Calculated properties

When As on N's site next to Mn on Ga's site in wurtzite GaN [P63mc] (charge -1, spin 5/2, about C3v symmetry, nucleus: Ga with 4 N at 1.96 to 1.98 Å, 5.66 Å from the atom with the most spin) is calculated with r²SCAN on HSE06 geometries, the nuclear quadrupole coupling constant (NQCC) of gallium-69 is 9.28 MHz and the net spin within the atom's Voronoi cell is 0.005 electrons.

When Ga-site Ag in beta-gallium(III) oxide [C2/m] (charge -1, spin 1/2, on the Ga site with 6 O at a mean 2.00 Å, about C1 symmetry, nucleus: Ga with 6 O at 1.95 to 2.10 Å, 3.14 Å from the atom with the most spin) is calculated with PBEsol on HSE06 geometries, the nuclear quadrupole coupling constant (NQCC) of gallium-69 is 13.8 MHz and the net spin within the atom's Voronoi cell is -0.001 electrons.